First-principles data

amorphous In-Ga oxide (In:Ga = 2:1), mean spectrum of 8 random O atoms, defect-free, quenched sample 6, 1 eV broadening, energy scale calibrated to ZnO's measured peak by r2SCAN with half a core hole (remark: such values missed their lab check; a learned potential made the glass) → onset of the O K-edge absorption (where the cross-section reaches 0.25 Mb) 531.54 eV, centroid of the O K-edge absorption (over 528 to 548 eV) 538.57 eV, peak energy of the O K-edge absorption (1st of 2 peaks) 533.4 eV, peak energy of the O K-edge absorption (2nd of 2 peaks) 538.5 eV
a-GaZnO (Ga:Zn = 1:5), O atom (neighbours Zn at 1.95 Å (which has 5 O), Zn at 1.98 Å (4 O), Zn at 1.99 Å (4 O), Zn at 2.02 Å (4 O)), quenched sample no. 3, free of defects, convolved with a 1 eV broadening function, energies calibrated on the observed peak of ZnO by LAK with a full core hole on r2SCAN geometries (remark: such values missed their lab check; a learned potential made the glass) → onset of the O K-edge absorption (where the cross-section reaches 0.25 Mb) 531.57 eV, centroid of the O K-edge absorption (over 528 to 548 eV) 538.83 eV, peak energy of the O K-edge absorption (1st of 5 peaks) 533.0 eV, peak energy of the O K-edge absorption (2nd of 5 peaks) 534.5 eV, peak energy of the O K-edge absorption (3rd of 5 peaks) 539.5 eV, peak energy of the O K-edge absorption (4th of 5 peaks) 542.7 eV
non-crystalline InGaZnO4 formed by cooling at 3 kelvin per picosecond, O atom (neighbours Ga at 1.86 Å (which has 4 O), Ga at 1.89 Å (4 O), In at 2.17 Å (4 O); 2.4 Å from the defect) at an O vacancy (charge 0; the missing O was bonded to 2 In and 1 Ga; nearest metals In at 1.4 Å, In at 2.3 Å, Ga at 2.4 Å, In at 3.1 Å and Zn at 3.2 Å), spectrum broadened by 1 eV, photon energies calibrated using the experimental ZnO peak by r2SCAN with half a core hole (remark: such values missed their lab check; a learned potential made the glass) → onset of the O K-edge absorption (where the cross-section reaches 0.25 Mb) 531.64 eV, centroid of the O K-edge absorption (over 528 to 548 eV) 538.92 eV, peak energy of the O K-edge absorption (1st of 3 peaks) 535.7 eV, peak energy of the O K-edge absorption (2nd of 3 peaks) 538.9 eV, peak energy of the O K-edge absorption (3rd of 3 peaks) 545.1 eV
a-GaZnO (Ga:Zn = 1:1), mean spectrum of 8 random O atoms, quenched sample no. 7, free of defects, convolved with a 1 eV broadening function, energies calibrated on the observed peak of ZnO by r2SCAN with half a core hole (remark: such values missed their lab check; a learned potential made the glass) → onset of the O K-edge absorption (where the cross-section reaches 0.25 Mb) 532.42 eV, centroid of the O K-edge absorption (over 528 to 548 eV) 539.04 eV, peak energy of the O K-edge absorption (the only peak) 536.5 eV
a-InGaO (In:Ga = 3:1), O atom (of a hydroxyl; neighbours Ga at 2.05 Å (which has 5 O), In at 2.20 Å (6 O), In at 2.47 Å (5 O); H at 1.000 Å; 1.0 Å from the defect) at interstitial H (charge +1; as a hydroxyl; nearest metals Ga at 2.4 Å, In at 2.6 Å, In at 2.7 Å, In at 2.9 Å and In at 3.1 Å), spectrum broadened by 1 eV, photon energies calibrated using the experimental ZnO peak by r2SCAN with half a core hole (remark: such values missed their lab check; a learned potential made the glass) → onset of the O K-edge absorption (where the cross-section reaches 0.25 Mb) 533.15 eV, centroid of the O K-edge absorption (over 528 to 548 eV) 539.98 eV, peak energy of the O K-edge absorption (1st of 2 peaks) 535.4 eV, peak energy of the O K-edge absorption (2nd of 2 peaks) 539.8 eV
a-InGaZnO (In:Ga:Zn = 1:1:4), O atom (of a hydroxyl; neighbours Zn at 1.99 Å (which has 4 O), Ga at 2.01 Å (4 O), Zn at 2.25 Å (4 O); H at 0.992 Å; 0.99 Å from the defect) at interstitial H (charge +1; as a hydroxyl; nearest metals Zn at 2.4 Å, Ga at 2.4 Å, Zn at 2.6 Å, In at 2.7 Å and Ga at 3.3 Å), spectrum broadened by 1 eV, photon energies calibrated using the experimental ZnO peak by r2SCAN with a full core hole (remark: such values missed their lab check; a learned potential made the glass; includes a lasting rearrangement of the glass) → onset of the O K-edge absorption (where the cross-section reaches 0.25 Mb) 533.91 eV, centroid of the O K-edge absorption (over 528 to 548 eV) 539.42 eV, peak energy of the O K-edge absorption (the only peak) 538.3 eV
a-InGaZnO (In:Ga:Zn = 10:1:1), O atom (neighbours Zn at 1.86 Å (which has 4 O), In at 2.08 Å (6 O), In at 2.14 Å (4 O); 2.7 Å from the defect) at an O vacancy (charge 0; the missing O was bonded to 2 In, 1 Ga and 1 Zn; nearest metals In at 1.4 Å, Ga at 1.7 Å, In at 2.5 Å, Zn at 2.6 Å and In at 3.5 Å), spectrum broadened by 1 eV, photon energies calibrated using the experimental ZnO peak by r2SCAN with a full core hole (remark: such values missed their lab check; a learned potential made the glass) → onset of the O K-edge absorption (where the cross-section reaches 0.25 Mb) 531.33 eV, centroid of the O K-edge absorption (over 528 to 548 eV) 538.45 eV, peak energy of the O K-edge absorption (1st of 3 peaks) 533.0 eV, peak energy of the O K-edge absorption (2nd of 3 peaks) 535.2 eV, peak energy of the O K-edge absorption (3rd of 3 peaks) 538.1 eV
Ga2O3 with an amorphous structure, O atom (neighbours Ga at 1.75 Å (which has 3 O), Ga at 1.81 Å (4 O); 2.66 Å from the defect) at an O vacancy (charge +2; the missing O was bonded to 3 Ga; nearest metals Ga at 2.4 Å, Ga at 2.5 Å, Ga at 2.7 Å, Ga at 3.1 Å and Ga at 3.7 Å), spectrum broadened by 1 eV, photon energies calibrated using the experimental ZnO peak by LAK with a full core hole on r2SCAN geometries (remark: such values missed their lab check; a learned potential made the glass; includes a lasting rearrangement of the glass) → onset of the O K-edge absorption (where the cross-section reaches 0.25 Mb) 530.34 eV, centroid of the O K-edge absorption (over 528 to 548 eV) 538.35 eV, peak energy of the O K-edge absorption (1st of 3 peaks) 530.9 eV, peak energy of the O K-edge absorption (2nd of 3 peaks) 532.8 eV, peak energy of the O K-edge absorption (3rd of 3 peaks) 537.7 eV
a-InGaZnO (In:Ga:Zn = 3:2:1), O atom (neighbours Zn at 1.95 Å (which has 5 O), In at 2.15 Å (5 O), In at 2.17 Å (5 O), In at 2.22 Å (6 O)), quenched sample no. 8, free of defects, convolved with a 1 eV broadening function, energies calibrated on the observed peak of ZnO by LAK with a full core hole on r2SCAN geometries (remark: such values missed their lab check; a learned potential made the glass) → onset of the O K-edge absorption (where the cross-section reaches 0.25 Mb) 532.02 eV, centroid of the O K-edge absorption (over 528 to 548 eV) 538.24 eV, peak energy of the O K-edge absorption (1st of 2 peaks) 534.0 eV, peak energy of the O K-edge absorption (2nd of 2 peaks) 536.9 eV
a-InZnO (In:Zn = 1:5), O atom (of a hydroxyl; neighbours Zn at 1.97 Å (which has 4 O), Zn at 2.01 Å (4 O), Zn at 2.02 Å (4 O); H at 1.032 Å; 1.03 Å from the defect) at interstitial H (charge +1; as a hydroxyl; nearest metals Zn at 2.3 Å, Zn at 2.3 Å, Zn at 2.6 Å, Zn at 2.6 Å and Zn at 2.7 Å), spectrum broadened by 1 eV, photon energies calibrated using the experimental ZnO peak by r2SCAN with half a core hole (remark: such values missed their lab check; a learned potential made the glass) → onset of the O K-edge absorption (where the cross-section reaches 0.25 Mb) 533.69 eV, centroid of the O K-edge absorption (over 528 to 548 eV) 540.49 eV, peak energy of the O K-edge absorption (1st of 2 peaks) 538.7 eV, peak energy of the O K-edge absorption (2nd of 2 peaks) 542.0 eV
a-InGaZnO (In:Ga:Zn = 2:1:1), O atom (neighbours In at 2.08 Å (which has 5 O), In at 2.10 Å (4 O), In at 2.27 Å (4 O), In at 2.30 Å (5 O); 2.69 Å from the defect) at an O vacancy (charge 0; the missing O was bonded to 3 In and 1 Zn; nearest metals Zn at 1.5 Å, In at 2.1 Å, In at 2.1 Å, In at 2.6 Å and In at 3.5 Å), spectrum broadened by 1 eV, photon energies calibrated using the experimental ZnO peak by r2SCAN with a full core hole (remark: such values missed their lab check; a learned potential made the glass; it may ionize in a larger cell) → onset of the O K-edge absorption (where the cross-section reaches 0.25 Mb) 531.44 eV, centroid of the O K-edge absorption (over 528 to 548 eV) 538.35 eV, peak energy of the O K-edge absorption (1st of 4 peaks) 532.6 eV, peak energy of the O K-edge absorption (2nd of 4 peaks) 537.9 eV, peak energy of the O K-edge absorption (3rd of 4 peaks) 543.7 eV, peak energy of the O K-edge absorption (4th of 4 peaks) 545.8 eV
amorphous In-Ga-Zn oxide (In:Ga:Zn = 4:2:3), O atom (of those within 4 Å) whose 1s level changes most at an O vacancy (charge +2) by r2SCAN with a full core hole (remark: such values missed their lab check; a learned potential made the glass; some sites aren't minima in HSE06; some sites include a lasting rearrangement of the glass) → onset of the O K-edge absorption (where the cross-section reaches 0.25 Mb, with 1 eV broadening, calibrated to ZnO's measured peak, mean over 24 sites) 531.76 eV, onset of the O K-edge absorption (where the cross-section reaches 0.25 Mb, with 1 eV broadening, calibrated to ZnO's measured peak, lowest of 24 sites) 530.60 eV, onset of the O K-edge absorption (where the cross-section reaches 0.25 Mb, with 1 eV broadening, calibrated to ZnO's measured peak, highest of 24 sites) 533.19 eV, scatter (1σ) of the onset of the O K-edge absorption (over 24 sites) 0.73 eV, onset of the O K-edge absorption (where the cross-section reaches 0.25 Mb, with 1 eV broadening, calibrated to ZnO's measured peak, mean over the 5 sites where it's bonded to 2 In, 1 Ga and 1 Zn) 531.86 eV, onset of the O K-edge absorption (where the cross-section reaches 0.25 Mb, with 1 eV broadening, calibrated to ZnO's measured peak, mean over the 3 sites where it's bonded to 3 In) 531.24 eV
a-InGaZnO (In:Ga:Zn = 3:1:2), O atom (neighbours Zn at 1.89 Å (which has 4 O), Zn at 1.97 Å (4 O), In at 2.35 Å (6 O), In at 2.40 Å (6 O)), quenched sample no. 7, free of defects, convolved with a 1 eV broadening function, energies calibrated on the observed peak of ZnO by r2SCAN with a full core hole (remark: such values missed their lab check; a learned potential made the glass) → onset of the O K-edge absorption (where the cross-section reaches 0.25 Mb) 531.25 eV, centroid of the O K-edge absorption (over 528 to 548 eV) 538.29 eV, peak energy of the O K-edge absorption (1st of 2 peaks) 533.5 eV, peak energy of the O K-edge absorption (2nd of 2 peaks) 537.4 eV
a-InGaZnO (In:Ga:Zn = 1:3:2), O atom (neighbours Ga at 1.81 Å (which has 4 O), Ga at 1.82 Å (4 O)), quenched sample no. 5, free of defects, convolved with a 1 eV broadening function, energies calibrated on the observed peak of ZnO by r2SCAN with a full core hole (remark: such values missed their lab check; a learned potential made the glass) → onset of the O K-edge absorption (where the cross-section reaches 0.25 Mb) 531.67 eV, centroid of the O K-edge absorption (over 528 to 548 eV) 538.26 eV, peak energy of the O K-edge absorption (1st of 3 peaks) 535.1 eV, peak energy of the O K-edge absorption (2nd of 3 peaks) 542.4 eV, peak energy of the O K-edge absorption (3rd of 3 peaks) 545.4 eV
a-GaZnO (Ga:Zn = 5:1), O atom (neighbours Ga at 1.87 Å (which has 5 O), Ga at 1.95 Å (6 O), Ga at 1.98 Å (5 O), Ga at 2.34 Å (4 O); 3.74 Å from the defect) at an O vacancy (charge 0; the missing O was bonded to 3 Ga; nearest metals Ga at 1.5 Å, Ga at 1.6 Å, Ga at 2.2 Å, Ga at 3.1 Å and Zn at 3.5 Å), spectrum broadened by 1 eV, photon energies calibrated using the experimental ZnO peak by r2SCAN with half a core hole (remark: such values missed their lab check; a learned potential made the glass) → onset of the O K-edge absorption (where the cross-section reaches 0.25 Mb) 532.81 eV, centroid of the O K-edge absorption (over 528 to 548 eV) 539.52 eV, peak energy of the O K-edge absorption (1st of 4 peaks) 535.0 eV, peak energy of the O K-edge absorption (2nd of 4 peaks) 539.4 eV, peak energy of the O K-edge absorption (3rd of 4 peaks) 542.1 eV, peak energy of the O K-edge absorption (4th of 4 peaks) 545.4 eV
a-InGaO (In:Ga = 1:2), O atom (neighbours Ga at 1.97 Å (which has 5 O), In at 2.15 Å (5 O), Ga at 2.15 Å (6 O), In at 2.28 Å (6 O)), quenched sample no. 1, free of defects, convolved with a 1 eV broadening function, energies calibrated on the observed peak of ZnO by r2SCAN with half a core hole (remark: such values missed their lab check; a learned potential made the glass) → onset of the O K-edge absorption (where the cross-section reaches 0.25 Mb) 532.11 eV, centroid of the O K-edge absorption (over 528 to 548 eV) 538.43 eV, peak energy of the O K-edge absorption (1st of 4 peaks) 534.4 eV, peak energy of the O K-edge absorption (2nd of 4 peaks) 536.5 eV, peak energy of the O K-edge absorption (3rd of 4 peaks) 539.1 eV, peak energy of the O K-edge absorption (4th of 4 peaks) 542.3 eV
amorphous In-Ga-Zn oxide (In:Ga:Zn = 5:1:3), O atom (neighbours Zn at 1.92 Å (which has 4 O), In at 2.03 Å (5 O), In at 2.07 Å (6 O)), defect-free, quenched sample 6, rearranged to a lower form, 1 eV broadening, energy scale calibrated to ZnO's measured peak by r2SCAN with a full core hole (remark: such values missed their lab check; a learned potential made the glass) → onset of the O K-edge absorption (where the cross-section reaches 0.25 Mb) 531.39 eV, centroid of the O K-edge absorption (over 528 to 548 eV) 538.68 eV, peak energy of the O K-edge absorption (1st of 4 peaks) 533.6 eV, peak energy of the O K-edge absorption (2nd of 4 peaks) 539.0 eV, peak energy of the O K-edge absorption (3rd of 4 peaks) 541.6 eV, peak energy of the O K-edge absorption (4th of 4 peaks) 545.3 eV
a-InGaZnO (In:Ga:Zn = 1:1:2), O atom (neighbours Ga at 1.89 Å (which has 4 O), Zn at 2.01 Å (4 O), Zn at 2.03 Å (5 O), In at 2.12 Å (6 O)), quenched sample no. 6, free of defects, convolved with a 1 eV broadening function, energies calibrated on the observed peak of ZnO by r2SCAN with half a core hole (remark: such values missed their lab check; a learned potential made the glass) → onset of the O K-edge absorption (where the cross-section reaches 0.25 Mb) 532.21 eV, centroid of the O K-edge absorption (over 528 to 548 eV) 539.17 eV, peak energy of the O K-edge absorption (the only peak) 536.2 eV
amorphous In-Ga-Zn oxide (In:Ga:Zn = 4:1:1), O atom (neighbours Zn at 1.96 Å (which has 4 O), In at 2.12 Å (5 O), In at 2.20 Å (6 O), In at 2.24 Å (5 O)), defect-free, quenched sample 5, rearranged to a lower form, 1 eV broadening, energy scale calibrated to ZnO's measured peak by LAK with a full core hole on r2SCAN geometries (remark: such values missed their lab check; a learned potential made the glass) → onset of the O K-edge absorption (where the cross-section reaches 0.25 Mb) 531.89 eV, centroid of the O K-edge absorption (over 528 to 548 eV) 538.24 eV, peak energy of the O K-edge absorption (1st of 2 peaks) 533.4 eV, peak energy of the O K-edge absorption (2nd of 2 peaks) 537.8 eV
a-GaZnO (Ga:Zn = 2:1), O atom (neighbours Ga at 1.85 Å (which has 5 O), Zn at 1.88 Å (4 O), Zn at 1.95 Å (4 O)), quenched sample no. 7, free of defects, convolved with a 1 eV broadening function, energies calibrated on the observed peak of ZnO by r2SCAN with a full core hole (remark: such values missed their lab check; a learned potential made the glass) → onset of the O K-edge absorption (where the cross-section reaches 0.25 Mb) 532.25 eV, centroid of the O K-edge absorption (over 528 to 548 eV) 538.64 eV, peak energy of the O K-edge absorption (1st of 4 peaks) 534.7 eV, peak energy of the O K-edge absorption (2nd of 4 peaks) 537.2 eV, peak energy of the O K-edge absorption (3rd of 4 peaks) 541.2 eV, peak energy of the O K-edge absorption (4th of 4 peaks) 545.3 eV
a-InGaZnO (In:Ga:Zn = 2:1:2), O atom (neighbours Ga at 1.88 Å (which has 4 O), In at 2.06 Å (4 O), In at 2.23 Å (6 O); 1.68 Å from the defect) at an O vacancy (charge +2; the missing O was bonded to 1 In, 1 Ga and 1 Zn; nearest metals Ga at 1.9 Å, Zn at 2.0 Å, In at 2.6 Å, Ga at 3.3 Å and Ga at 3.3 Å), spectrum broadened by 1 eV, photon energies calibrated using the experimental ZnO peak by LAK with a full core hole on r2SCAN geometries (remark: such values missed their lab check; a learned potential made the glass; includes a lasting rearrangement of the glass) → onset of the O K-edge absorption (where the cross-section reaches 0.25 Mb) 531.45 eV, centroid of the O K-edge absorption (over 528 to 548 eV) 538.38 eV, peak energy of the O K-edge absorption (1st of 2 peaks) 533.2 eV, peak energy of the O K-edge absorption (2nd of 2 peaks) 539.4 eV
a-InZnO (In:Zn = 1:1), O atom (neighbours Zn at 1.92 Å (which has 4 O), In at 2.09 Å (6 O), In at 2.13 Å (5 O)), quenched sample no. 7, free of defects, convolved with a 1 eV broadening function, energies calibrated on the observed peak of ZnO by r2SCAN with half a core hole (remark: such values missed their lab check; a learned potential made the glass) → onset of the O K-edge absorption (where the cross-section reaches 0.25 Mb) 530.99 eV, centroid of the O K-edge absorption (over 528 to 548 eV) 538.53 eV, peak energy of the O K-edge absorption (1st of 5 peaks) 533.2 eV, peak energy of the O K-edge absorption (2nd of 5 peaks) 536.0 eV, peak energy of the O K-edge absorption (3rd of 5 peaks) 538.8 eV, peak energy of the O K-edge absorption (4th of 5 peaks) 543.2 eV
a-InGaO (In:Ga = 1:5), O atom (neighbours Ga at 1.84 Å (which has 4 O), Ga at 1.84 Å (4 O), Ga at 2.08 Å (5 O)), quenched sample no. 8, free of defects, convolved with a 1 eV broadening function, energies calibrated on the observed peak of ZnO by LAK with a full core hole on r2SCAN geometries (remark: such values missed their lab check; a learned potential made the glass) → onset of the O K-edge absorption (where the cross-section reaches 0.25 Mb) 532.69 eV, centroid of the O K-edge absorption (over 528 to 548 eV) 538.70 eV, peak energy of the O K-edge absorption (1st of 3 peaks) 534.6 eV, peak energy of the O K-edge absorption (2nd of 3 peaks) 538.0 eV, peak energy of the O K-edge absorption (3rd of 3 peaks) 545.2 eV
a-InGaZnO (In:Ga:Zn = 2:3:1), O atom (neighbours Ga at 1.85 Å (which has 4 O), In at 2.09 Å (5 O), In at 2.14 Å (5 O)), quenched sample no. 7, free of defects, convolved with a 1 eV broadening function, energies calibrated on the observed peak of ZnO by LAK with a full core hole on r2SCAN geometries (remark: such values missed their lab check; a learned potential made the glass) → onset of the O K-edge absorption (where the cross-section reaches 0.25 Mb) 531.35 eV, centroid of the O K-edge absorption (over 528 to 548 eV) 538.42 eV, peak energy of the O K-edge absorption (1st of 5 peaks) 532.5 eV, peak energy of the O K-edge absorption (2nd of 5 peaks) 537.7 eV, peak energy of the O K-edge absorption (3rd of 5 peaks) 539.7 eV, peak energy of the O K-edge absorption (4th of 5 peaks) 544.0 eV
a-InGaZnO (In:Ga:Zn = 1:4:1), O atom (neighbours Ga at 1.86 Å (which has 4 O), Ga at 1.91 Å (5 O), In at 2.17 Å (5 O)), quenched sample no. 3, free of defects, convolved with a 1 eV broadening function, energies calibrated on the observed peak of ZnO by LAK with a full core hole on r2SCAN geometries (remark: such values missed their lab check; a learned potential made the glass) → onset of the O K-edge absorption (where the cross-section reaches 0.25 Mb) 532.04 eV, centroid of the O K-edge absorption (over 528 to 548 eV) 538.81 eV, peak energy of the O K-edge absorption (1st of 5 peaks) 534.8 eV, peak energy of the O K-edge absorption (2nd of 5 peaks) 538.2 eV, peak energy of the O K-edge absorption (3rd of 5 peaks) 539.5 eV, peak energy of the O K-edge absorption (4th of 5 peaks) 540.8 eV
a-GaZnO (Ga:Zn = 1:2), O atom (neighbours Ga at 1.89 Å (which has 4 O), Ga at 1.90 Å (5 O), Zn at 2.01 Å (4 O), Zn at 2.45 Å (5 O)), quenched sample no. 1, free of defects, convolved with a 1 eV broadening function, energies calibrated on the observed peak of ZnO by r2SCAN with half a core hole (remark: such values missed their lab check; a learned potential made the glass) → onset of the O K-edge absorption (where the cross-section reaches 0.25 Mb) 532.45 eV, centroid of the O K-edge absorption (over 528 to 548 eV) 539.14 eV, peak energy of the O K-edge absorption (1st of 3 peaks) 534.9 eV, peak energy of the O K-edge absorption (2nd of 3 peaks) 540.4 eV, peak energy of the O K-edge absorption (3rd of 3 peaks) 544.8 eV
a-InZnO (In:Zn = 1:2), O atom (neighbours Zn at 2.04 Å (which has 4 O), Zn at 2.08 Å (4 O), In at 2.19 Å (4 O), In at 2.20 Å (6 O); 2.49 Å from the defect) at an O vacancy (charge +2; the missing O was bonded to 4 In; nearest metals In at 2.4 Å, In at 2.4 Å, In at 2.5 Å, In at 2.7 Å and Zn at 3.0 Å), spectrum broadened by 1 eV, photon energies calibrated using the experimental ZnO peak by LAK with a full core hole on r2SCAN geometries (remark: such values missed their lab check; a learned potential made the glass; the structure isn't a minimum in HSE06) → onset of the O K-edge absorption (where the cross-section reaches 0.25 Mb) 531.46 eV, centroid of the O K-edge absorption (over 528 to 548 eV) 537.98 eV, peak energy of the O K-edge absorption (1st of 2 peaks) 533.8 eV, peak energy of the O K-edge absorption (2nd of 2 peaks) 538.8 eV
a-InZnO (In:Zn = 2:1), O atom (of those within 4 Å) whose 1s level changes most at an O vacancy (charge 0) by r2SCAN with half a core hole (remark: such values missed their lab check; a learned potential made the glass; some sites may ionize in a larger cell; some sites aren't minima in HSE06; some sites include a lasting rearrangement of the glass) → onset of the O K-edge absorption (where the cross-section reaches 0.25 Mb, with 1 eV broadening, calibrated to ZnO's measured peak, mean over 23 sites) 530.84 eV, onset of the O K-edge absorption (where the cross-section reaches 0.25 Mb, with 1 eV broadening, calibrated to ZnO's measured peak, lowest of 23 sites) 529.60 eV, onset of the O K-edge absorption (where the cross-section reaches 0.25 Mb, with 1 eV broadening, calibrated to ZnO's measured peak, highest of 23 sites) 532.12 eV, scatter (1σ) of the onset of the O K-edge absorption (over 23 sites) 0.52 eV, onset of the O K-edge absorption (where the cross-section reaches 0.25 Mb, with 1 eV broadening, calibrated to ZnO's measured peak, mean over the 7 sites where it's bonded to 3 In) 530.40 eV, onset of the O K-edge absorption (where the cross-section reaches 0.25 Mb, with 1 eV broadening, calibrated to ZnO's measured peak, mean over the 6 sites where it's bonded to 3 In and 1 Zn) 531.35 eV
a-InGaO (In:Ga = 1:1), O atom (neighbours Ga at 1.86 Å (which has 5 O), In at 2.07 Å (4 O), In at 2.16 Å (5 O); 2.78 Å from the defect) at an O vacancy (charge 0; the missing O was bonded to 3 In and 1 Ga; nearest metals Ga at 1.6 Å, In at 2.1 Å, In at 2.3 Å, In at 2.6 Å and In at 3.2 Å), spectrum broadened by 1 eV, photon energies calibrated using the experimental ZnO peak by LAK with a full core hole on r2SCAN geometries (remark: such values missed their lab check; a learned potential made the glass) → onset of the O K-edge absorption (where the cross-section reaches 0.25 Mb) 531.51 eV, centroid of the O K-edge absorption (over 528 to 548 eV) 538.44 eV, peak energy of the O K-edge absorption (1st of 2 peaks) 533.9 eV, peak energy of the O K-edge absorption (2nd of 2 peaks) 538.5 eV
amorphous In-Ga-Zn oxide (In:Ga:Zn = 1:2:1), O atom (neighbours Ga at 1.82 Å (which has 4 O), Zn at 1.97 Å (4 O), In at 2.05 Å (5 O)), defect-free, quenched sample 6, 1 eV broadening, energy scale calibrated to ZnO's measured peak by r2SCAN with half a core hole (remark: such values missed their lab check; a learned potential made the glass) → onset of the O K-edge absorption (where the cross-section reaches 0.25 Mb) 531.67 eV, centroid of the O K-edge absorption (over 528 to 548 eV) 538.87 eV, peak energy of the O K-edge absorption (1st of 2 peaks) 534.8 eV, peak energy of the O K-edge absorption (2nd of 2 peaks) 540.3 eV